Simulation summary

[DFT-PBE] L12 PtFe3 in Pm-3m, cubic, (111) slab, 8.6 Å film: spin polarisation near the Fermi level = -76.83 %, largest spin moment on one atom = 2.853 μB
[DFT (LDA)] Fe2PtPd in Pmmm, orthorhombic, (110) slab, 6.5 Å film (remark: doubtful): spin polarisation near the Fermi level = -59.01 %